Relaxed structures from a DFT study of randomly placed Hf atoms on Si sites in NiSi (Pnma); 12.0 per 100 lattice sites, or 24% of the Si sites

They can include metastable forms, forms that only their symmetry keeps from distorting, and reference structures, such as a clean host or a free molecule. Many lattices were held, and may come from another functional. Learned potentials proposed many of the starting structures, and made any amorphous part.

A periodic cell (23 Hf, 96 Ni and 73 Si atoms), relaxed in PBEsol with the lattice free:
192
Lattice="0.1799 7.7541 -10.0046 -10.7049 -7.4875 -4.6766 -10.7643 7.3639 4.9324" pbc="T T T"
Si -11.969 1.222 -13.237
Si -9.671 2.958 -12.525
Ni -11.939 3.467 -12.539
Ni -11.808 -0.352 -11.633
Hf -14.052 2.76 -11.52
Ni -8.581 1.258 -11.368
Ni -5.732 4.511 -11.016
Ni -10.62 4.856 -10.965
Ni -15.555 4.699 -10.93
Si -8.628 6.012 -10.817
Hf -11.107 1.953 -10.548
Ni -12.994 4.966 -10.536
Ni -8.733 3.57 -10.334
Si -11.189 6.932 -10.335
Si -6.861 2.436 -10.139
Ni -9.663 -0.514 -9.847
Ni -13.445 0.795 -9.755
Ni -17.732 4.984 -9.791
Si -3.811 4.951 -9.822
Si -11.829 -0.784 -9.447
Ni -14.746 6.346 -9.329
Ni -2.51 6.709 -9.116
Si -9.366 8.359 -9.102
Ni -7.364 6.945 -9.048
Ni -19.106 7.019 -9.017
Ni -12.619 3.077 -8.859
Ni -4.953 3.139 -8.916
Si -14.599 4.123 -8.936
Si -9.85 -2.574 -8.831
Ni -9.737 6.179 -8.759
Si -10.332 3.966 -8.74
Ni -4.933 7.383 -8.573
Si -15.265 1.048 -8.445
Hf -9.009 1.336 -8.402
Si -18.123 9.001 -8.362
Ni -16.853 6.916 -8.298
Si -12.454 8.668 -8.315
Si -6.167 1.092 -8.191
Ni -7.308 3.294 -8.053
Si -1.673 4.731 -8.114
Ni -16.382 3.065 -7.858
Si -6.273 5.267 -7.909
Ni -10.938 -4.319 -7.818
Ni -13.45 -0.88 -7.83
Hf -12.451 5.739 -7.806
Ni -5.95 10.828 -7.83
Si -6.679 8.641 -7.688
Si -12.17 1.099 -7.566
Ni -10.702 -0.753 -7.509
Si -17.813 4.835 -7.464
Ni -4.049 5.108 -7.549
Si -3.312 2.959 -7.281
Si -14.776 7.431 -7.309
Ni -15.457 5.256 -7.068
Si -20.058 6.501 -7.039
Si -3.333 7.205 -6.986
Ni -10.495 8.067 -7.012
Ni -11.167 3.036 -6.907
Ni -16.397 9.058 -6.92
Hf -14.313 10.459 -6.914
Ni -10.368 12.191 -6.944
Si -12.051 -2.605 -6.82
Si -8.4 6.849 -6.819
Hf -8.68 10.323 -6.722
Ni -10.073 5.272 -6.555
Hf -13.994 3.048 -6.526
Ni -9.516 -2.826 -6.385
Ni -5.066 0.305 -6.375
Si -8.886 3.196 -6.411
Ni -7.427 1.098 -6.302
Si -11.523 10.103 -6.301
Si -8.904 -0.639 -6.152
Ni -15.965 1.248 -6.229
Ni -12.899 8.134 -6.206
Ni -4.999 8.587 -6.207
Si -14.39 -1.692 -5.988
Hf -5.731 3.056 -6.022
Ni -9.92 1.295 -5.755
Ni -7.577 4.93 -5.845
Ni -13.591 0.609 -5.686
Hf -17.446 6.965 -5.718
Ni -19.012 4.931 -5.505
Ni -2.788 5.413 -5.516
Si -6.125 10.408 -5.458
Ni -12.383 12.054 -5.525
Hf -5.449 6.342 -5.398
Ni -7.345 8.411 -5.439
Si -11.314 6.726 -5.307
Ni -12.067 4.526 -5.167
Si -14.213 5.442 -5.162
Ni -7.384 -2.086 -5.095
Si -16.678 -0.771 -5.144
Si -1.176 3.785 -5.135
Hf -11.538 -0.697 -4.979
Ni -3.282 3.049 -4.961
Hf -16.696 3.745 -5.044
Hf -11.19 -4.451 -4.947
Ni -18.081 1.201 -4.948
Si -11.934 2.167 -4.894
Si -14.908 8.47 -4.928
Si -9.219 12.273 -4.873
Si -10.229 -6.893 -4.685
Si -9.5 8.618 -4.658
Ni -13.088 -2.885 -4.598
Si -6.247 -0.251 -4.623
Si -4.027 1.056 -4.38
Ni -13.151 9.944 -4.393
Ni -8.528 -4.245 -4.348
Ni -7.935 2.607 -4.306
Si -15.113 1.556 -4.172
Hf -9.555 4.697 -4.066
Ni -10.664 10.712 -4.069
Ni -10.812 13.639 -4.116
Si -9.399 -2.131 -4.025
Ni -8.485 0.025 -4.039
Ni -8.069 10.422 -4.018
Ni -14.498 -0.872 -3.904
Ni -13.096 7.357 -3.862
Ni -13.725 3.41 -3.767
Ni -15.682 6.545 -3.829
Ni -7.794 6.655 -3.835
Ni -19.131 3.128 -3.679
Si -6.757 4.494 -3.609
Si -4.137 4.692 -3.618
Si -10.096 1.445 -3.367
Ni -5.321 2.635 -3.33
Ni -10.434 7.13 -3.236
Si -12.049 5.429 -3.031
Ni -16.642 -1.713 -2.878
Ni -2.48 -0.104 -2.869
Hf -18.017 5.643 -2.95
Si -11.712 9.007 -2.884
Si -17.711 0.366 -2.833
Ni -16.881 2.462 -2.79
Ni -11.374 3.262 -2.782
Ni -5.433 6.53 -2.774
Si -7.123 8.648 -2.842
Si -12.202 -2.036 -2.661
Si -6.984 1.235 -2.746
Si -4.585 -2.144 -2.611
Ni -7.026 -1.411 -2.581
Hf -12.812 0.847 -2.632
Ni -4.96 0.127 -2.502
Ni -10.307 -0.73 -2.419
Si -7.84 -3.499 -2.212
Si -14.195 6.328 -2.181
Hf -2.991 2.635 -2.138
Ni -15.517 0.532 -2.032
Si -14.724 2.687 -1.865
Ni -15.829 4.753 -1.864
Si -14.448 -1.394 -1.7
Si -19.825 2.199 -1.666
Ni -7.648 5.373 -1.72
Hf -9.291 10.138 -1.659
Ni -10.773 12.307 -1.666
Hf -8.716 3.094 -1.558
Si -8.818 7.286 -1.626
Ni -5.458 4.293 -1.49
Ni -13.283 4.449 -1.295
Ni -10.311 5.415 -1.307
Ni -13.386 8.355 -1.344
Ni -8.246 0.483 -1.079
Ni -10.782 1.344 -1.018
Ni -10.917 8.047 -0.97
Si -17.375 3.338 -0.816
Si -3.432 0.324 -0.724
Ni -18.117 1.088 -0.659
Si -16.925 -0.947 -0.635
Si -5.93 -0.921 -0.636
Si -11.333 3.489 -0.545
Si -12.413 6.416 -0.351
Ni -13.35 0.059 -0.283
Hf -5.776 1.853 -0.328
Ni -13.244 2.464 0.21
Ni -14.697 6.152 0.216
Si -15.024 3.893 0.287
Si -7.028 4.305 0.327
Hf -15.589 1.23 0.486
Ni -3.115 2.234 0.508
Ni -8.157 6.353 0.52
Si -12.19 8.844 0.75
Ni -8.082 2.315 0.844
Si -4.522 4.122 0.751
Si -9.487 8.473 0.789
Si -9.586 4.473 0.964
Ni -10.754 6.485 1.158
Ni -10.777 2.436 1.409
Ni -16.864 3.353 1.477
Hf -12.704 4.61 1.65
Ni -11.015 8.313 2.8
Hf -8.94 6.388 3.084
Si -11.923 6.339 3.68

A periodic cell (23 Hf, 96 Ni and 73 Si atoms), relaxed in PBEsol with the lattice free:
192
Lattice="0.0317 0.0291 -10.0187 -11.4401 -10.765 0.0502 -11.1364 10.4571 0.0048" pbc="T T T"
Si -11.867 1.818 -9.937
Si -10.362 -8.956 -9.837
Ni -19.568 -0.369 -9.831
Ni -13.364 -0.088 -9.772
Si -9.578 0.929 -9.696
Ni -14.062 2.207 -9.724
Ni -9.342 6.398 -9.672
Si -16.659 -3.325 -9.577
Ni -0.683 0.536 -9.559
Si -10.308 4.163 -9.634
Ni -14.743 5.648 -9.584
Hf -10.228 -6.032 -9.5
Ni -14.572 -4.075 -9.453
Ni -15.114 -1.706 -9.547
Si -4.562 0.794 -9.519
Si -4.551 -2.701 -9.293
Hf -16.38 -6.063 -9.218
Ni -2.757 -1.049 -9.207
Ni -3.146 2.697 -9.118
Si -15.79 3.617 -9.076
Ni -8.111 -0.706 -9.021
Hf -15.941 0.707 -9.034
Ni -19.618 2.27 -8.967
Hf -10.897 8.702 -8.95
Si -9.914 -2.42 -8.921
Ni -7.91 2.052 -8.864
Si -19.601 -2.36 -8.708
Ni -17.468 -1.429 -8.571
Hf -12.803 -2.446 -8.467
Ni -11.32 5.98 -8.506
Si -13.24 7.143 -8.459
Ni -5.855 -4.696 -8.406
Ni -8.415 -4.235 -8.387
Ni -5.55 -0.888 -8.412
Ni -10.868 -0.346 -8.439
Ni -12.071 -8.134 -8.284
Hf -12.938 4.013 -8.314
Hf -13.165 -5.876 -8.207
Ni -5.533 2.43 -8.237
Ni -10.531 2.357 -8.127
Hf -7.93 4.416 -8.055
Si -7.604 -6.292 -7.97
Ni -18.14 -4.04 -8.037
Si -2.236 0.922 -8.03
Si -7.209 -2.5 -7.899
Ni -10.819 -4.147 -7.791
Si -18.712 0.386 -7.819
Ni -17.488 2.31 -7.71
Si -6.959 0.578 -7.47
Hf -12.924 0.838 -7.418
Si -10.108 -8.452 -7.299
Si -15.25 -1.404 -7.313
Si -9.578 6.779 -7.308
Si -3.642 -0.971 -7.159
Si -14.884 5.797 -7.017
Ni -11.602 -10.218 -6.873
Hf -15.281 -4.193 -6.876
Ni -5.222 -2.763 -6.891
Si -9.162 -0.791 -6.927
Si -3.791 3.591 -6.935
Ni -10.14 4.515 -6.873
Ni -16.175 4.003 -6.764
Ni -5.766 4.67 -6.772
Si -20.565 -0.447 -6.572
Si -8.788 2.268 -6.593
Ni -11.183 -6.544 -6.451
Si -9.331 -5.166 -6.458
Ni -17.09 -2.458 -6.456
Ni -11.171 -1.767 -6.48
Ni -16.798 0.174 -6.543
Ni -19.498 -2.558 -6.379
Si -12.506 -4.094 -6.26
Ni -8.829 -2.944 -6.188
Ni -13.937 7.687 -6.172
Ni -8.612 -7.297 -6.091
Si -15.311 2.045 -6.148
Si -11.708 3.011 -6.061
Ni -10.606 0.838 -6.048
Ni -10.433 8.571 -5.981
Ni -13.546 -2.119 -5.918
Ni -5.451 -0.328 -5.941
Ni -2.857 0.649 -5.855
Ni -13.801 4.107 -5.877
Hf -11.98 6.156 -5.943
Si -12.758 -8.293 -5.801
Hf -6.685 -4.779 -5.778
Si -6.773 6.39 -5.813
Ni -14.497 -0.032 -5.639
Hf -6.067 2.358 -5.61
Ni -13.595 -6.11 -5.522
Si -1.275 -1.032 -5.507
Ni -7.931 4.257 -5.474
Ni -7.934 0.249 -5.36
Ni -18.928 0.896 -5.4
Si -6.922 -1.905 -5.318
Si -17.627 2.766 -5.198
Ni -9.266 6.292 -5.067
Si -17.946 -1.152 -4.933
Si -12.349 -0.35 -4.836
Ni -13.382 1.948 -4.79
Ni -3.445 2.771 -4.751
Si -4.579 -2.993 -4.748
Si -15.622 -2.353 -4.726
Si -10.664 -2.88 -4.616
Si -10.111 4.205 -4.57
Hf -10.393 -9.351 -4.463
Si -10.035 -6.457 -4.403
Ni -11.656 -4.912 -4.37
Ni -14.085 -3.977 -4.341
Ni -20.163 -1.126 -4.314
Ni -8.716 2.249 -4.285
Hf -16.154 -5.811 -4.163
Ni -3.118 -1.298 -4.191
Ni -8.928 -4.417 -4.097
Si -4.553 0.603 -4.11
Ni -13.935 6.037 -4.127
Ni -8.761 -1.774 -4
Si -9.882 0.247 -3.974
Ni -11.119 2.231 -3.875
Hf -16.045 0.664 -3.849
Hf -15.547 3.816 -3.843
Si -10.211 7.803 -3.795
Ni -12.074 -7.412 -3.68
Ni -7.068 5.86 -3.724
Ni -8.469 -7.805 -3.629
Si -12.821 3.92 -3.506
Ni -13.956 -1.449 -3.431
Ni -11.374 5.79 -3.39
Ni -11.325 9.667 -3.366
Ni -5.506 -4.324 -3.306
Ni -5.636 -1.508 -3.311
Si -7.047 0.865 -3.296
Hf -2.031 1.113 -3.302
Si -7.247 3.662 -3.283
Si -7.16 -5.838 -3.222
Si -19.107 -2.778 -3.221
Si -18.774 0.464 -3.175
Si -13.541 -5.816 -3.054
Ni -5.3 2.524 -3.127
Si -12.876 7.692 -2.976
Si -12.407 -3.324 -2.858
Ni -16.857 -1.584 -2.894
Ni -11.278 -1.288 -2.921
Si -7.39 -3.052 -2.744
Ni -17.5 2.527 -2.63
Hf -13.109 1.107 -2.351
Hf -9.121 5.681 -2.193
Si -10.198 -7.501 -2.053
Ni -11.278 -5.452 -2.069
Si -9.284 2.658 -2.122
Hf -15.225 -3.615 -2.012
Si -3.719 -1.025 -1.978
Si -20.777 -0.739 -2.009
Ni -11.269 -9.56 -1.904
Si -14.903 5.904 -1.914
Si -9.207 -4.582 -1.79
Ni -17.71 -3.663 -1.751
Si -9.126 -1.158 -1.829
Ni -10.526 0.827 -1.75
Ni -5.422 0.524 -1.681
Ni -5.869 4.585 -1.7
Ni -11.431 3.368 -1.619
Ni -10.976 7.78 -1.614
Si -15.078 -0.635 -1.52
Si -15.539 2.074 -1.544
Si -3.865 2.774 -1.487
Ni -17.294 0.449 -1.384
Ni -19.777 1.413 -1.408
Ni -14.005 3.846 -1.433
Ni -8.125 -6.607 -1.277
Si -1.169 -0.818 -1.235
Ni -7.937 0.775 -1.17
Ni -5.711 -3.29 -1.128
Ni -13.269 -2.242 -1.074
Ni -16.639 4.455 -1.136
Ni -14.61 -5.936 -1.021
Ni -20.022 -2.624 -1.022
Ni -10.863 -3.153 -0.933
Ni -2.808 0.833 -0.873
Hf -12.272 5.693 -0.895
Ni -13.897 7.692 -0.85
Hf -12.648 -7.53 -0.838
Si -17.886 -1.607 -0.812
Si -11.481 -0.925 -0.579
Ni -8.111 3.868 -0.585
Si -12.656 -4.594 -0.466
Ni -8.272 -2.792 -0.496
Si -6.438 -1.154 -0.549
Si -6.312 2.432 -0.527
Si -7.252 -4.83 -0.225
Si -17.787 2.413 -0.243
Si -7.239 5.971 -0.205

A periodic cell (23 Hf, 96 Ni and 73 Si atoms), relaxed in PBEsol with the lattice free:
192
Lattice="5.4523 -0.188 -10.3064 10.7332 7.3379 5.1856 5.4072 -14.53 -0.2484" pbc="T T T"
Si 6.425 -2.709 -10.002
Hf 6.359 0.446 -9.661
Ni 8.002 -4.539 -9.204
Ni 10.756 -12.011 -8.849
Hf 9.112 -10.097 -8.686
Ni 10.948 -8.117 -8.648
Si 9.251 -6.584 -8.565
Si 8.896 0.58 -8.637
Ni 5.092 -1.434 -8.532
Ni 10.776 -4.609 -8.353
Si 9.175 -2.865 -8.213
Si 7.296 -8.025 -7.457
Ni 11.598 -10.15 -7.285
Hf 13.034 -12.316 -7.222
Si 12.719 -8.152 -7.223
Si 7.19 -4.344 -7.13
Ni 16.381 -9.637 -6.984
Hf 7.402 -1.101 -6.986
Si 12.34 -0.692 -6.961
Ni 16.462 -6.757 -6.893
Ni 11.056 -2.742 -6.899
Ni 5.68 0.659 -6.947
Ni 11.052 -6.439 -6.845
Ni 10.477 1.022 -6.836
Si 12.504 -4.648 -6.696
Ni 5.243 -3.351 -6.702
Ni 8.385 -6.231 -6.374
Ni 13.459 -2.654 -6.351
Ni 15.434 0.624 -6.334
Ni 13.008 1.375 -6.266
Ni 13.374 4.341 -6.335
Ni 8.09 -10.226 -6.234
Ni 13.894 -9.904 -6.182
Hf 9.991 -11.877 -6.05
Hf 9.919 -8.487 -6.075
Hf 15.323 -4.543 -6.095
Si 15.362 -1.568 -6.08
Ni 8.761 -3.008 -5.958
Hf 4.397 -1.18 -5.899
Ni 13.538 -6.576 -5.85
Si 9.896 -1.002 -5.765
Si 14.93 2.691 -5.663
Si 15.287 -8.165 -5.623
Si 10.096 -4.817 -5.616
Si 9.894 2.898 -5.57
Si 11.998 -10.167 -5.017
Ni 7.182 -8.485 -4.962
Si 6.64 -6.204 -5.01
Ni 8.875 0.816 -4.964
Si 17.164 1.216 -4.851
Si 6.475 -2.922 -4.77
Si 17.16 -2.641 -4.81
Ni 13.612 -0.578 -4.772
Si 17.154 -6.576 -4.706
Ni 18.665 -0.768 -4.57
Si 6.575 0.748 -4.615
Si 11.533 0.82 -4.578
Si 11.776 4.474 -4.574
Si 11.599 -6.601 -4.525
Hf 11.639 -2.659 -4.507
Ni 18.808 -4.989 -4.383
Ni 13.035 -4.732 -4.388
Ni 18.808 -8.323 -4.3
Ni 8.108 -12.111 -4.196
Ni 8.203 -4.56 -4.204
Ni 13.18 2.656 -4.2
Ni 13.58 -8.342 -4.112
Ni 8.02 -1.371 -4.144
Si 8.971 -9.939 -3.852
Ni 16.223 -0.621 -3.915
Ni 8.018 2.807 -3.89
Ni 11.059 -8.562 -3.779
Si 14.674 -6.182 -3.71
Ni 16.447 -4.492 -3.702
Ni 16.156 2.922 -3.69
Ni 5.687 -4.743 -3.638
Hf 14.553 -2.688 -3.588
Ni 5.569 -1.119 -3.613
Si 3.499 0.189 -3.628
Ni 10.777 -11.48 -3.513
Ni 16.187 -8.427 -3.515
Hf 3.731 -3.029 -3.501
Ni 5.591 -7.418 -3.389
Hf 8.849 -7.033 -3.382
Ni 10.614 -4.841 -3.368
Ni 10.327 -0.827 -3.447
Ni 10.651 2.718 -3.391
Si 14.54 0.956 -3.347
Si 19.922 -6.532 -3.17
Si 14.577 -10.104 -2.971
Si 3.798 -6.032 -2.959
Si 14.223 4.273 -2.972
Si 9.145 -2.924 -2.812
Si 6.703 -9.212 -2.674
Si 9.038 0.95 -2.712
Si 12.656 -0.956 -2.504
Ni 16.413 -6.37 -2.202
Si 18.125 -4.705 -2.156
Ni 5.487 0.828 -2.178
Si 17.93 -8.339 -2.061
Si 12.541 -4.548 -2.105
Hf 1.524 -1.073 -2.057
Si 7.25 -12.654 -2.027
Si 12.732 -8.534 -2.018
Si 7.35 -4.725 -2.035
Ni 11.284 -2.732 -1.962
Si 12.483 2.614 -1.999
Si 7.076 -1.138 -1.929
Ni 11.275 0.757 -1.89
Ni 16.283 1.189 -1.859
Ni 10.449 -9.583 -1.849
Ni 11.339 -6.778 -1.773
Ni 16.517 -2.338 -1.846
Si 7.083 2.932 -1.663
Ni 5.598 -2.96 -1.61
Ni 13.959 -6.203 -1.484
Ni 5.42 -5.666 -1.471
Si 15.366 -4.347 -1.46
Si 4.249 -1.128 -1.46
Ni 7.41 -6.998 -1.395
Ni 10.996 4.465 -1.266
Si 9.717 -11.541 -1.176
Ni 13.682 0.704 -1.236
Ni 5.96 -10.758 -1.073
Si 15.328 -8.093 -1.098
Ni 8.133 -9.54 -0.973
Ni 18.866 -6.481 -0.993
Ni 2.926 -3.03 -1.011
Ni 14.061 -2.341 -1.021
Ni 7.735 0.763 -0.867
Hf 4.843 -8.02 -0.809
Si 9.522 -7.779 -0.766
Ni 3.014 -5.842 -0.759
Hf 9.63 -1.012 -0.793
Ni 13.43 4.159 -0.753
Ni 13.978 -9.962 -0.691
Hf 9.721 -4.852 -0.74
Ni 3.525 0.857 -0.65
Ni 7.941 -2.928 -0.647
Si 15.585 -0.65 -0.536
Hf 9.836 2.292 -0.415
Si 14.961 2.381 -0.299
Si 4.516 -4.275 -0.093
Si 12.178 -5.678 0.175
Si 16.976 -3.353 0.202
Si 5.816 0.73 0.216
Ni 7.856 -11.737 0.279
Hf 11.607 -9.662 0.316
Ni 13.269 -7.726 0.288
Hf 16.689 -6.17 0.337
Si 11.719 0.277 0.374
Hf 12.017 -2.654 0.503
Si 6.363 -5.987 0.616
Ni 14.114 -4.509 0.569
Ni 2.865 -1.203 0.619
Ni 12.645 6.064 0.553
Si 6.124 -2.619 0.721
Ni 7.328 2.583 0.68
Si 6.49 -9.814 0.797
Ni 12.899 2.166 0.802
Ni 7.929 -7.609 0.889
Ni 13.811 -0.397 0.932
Si 11.541 4.117 1.022
Ni 15.57 -8.515 1.102
Ni 10.709 -7.248 1.066
Ni 7.659 -1.008 1.165
Ni 4.819 2.528 1.275
Ni 7.857 -4.32 1.5
Si 9.4 -2.734 1.455
Hf 9.035 -9.72 1.678
Ni 10.659 -4.724 1.689
Si 14.347 -6.391 1.779
Ni 5.171 -0.777 1.77
Ni 10.135 -0.63 1.838
Si 8.843 3.977 1.792
Ni 16.273 -4.385 2.005
Hf 14.745 -2.418 1.95
Si 8.517 1.023 1.965
Ni 10.634 2.042 1.975
Si 8.994 -6.21 2.267
Si 12.549 -8.064 2.491
Si 12.75 -4.47 2.729
Si 6.391 3.053 2.81
Ni 11.378 -2.655 2.991
Si 12.454 2.816 3.042
Hf 12.357 -0.263 3.147
Ni 15.94 -6.447 3.285
Ni 10.453 4.371 3.294
Ni 13.462 -6.443 3.915
Ni 13.569 -2.683 4.199
Si 14.902 -4.615 4.34
Si 9.663 6.202 4.579
